Calculated properties

Compound  Space group  Functional  Remark  Result
KAsO3  I4132  HSE06  -  theoretical least direct gap 4.95 eV
Ba7Ru4O15Br2  R-3m  r²SCAN  the magnetic order is undecided  net moment 0.07 μB per atom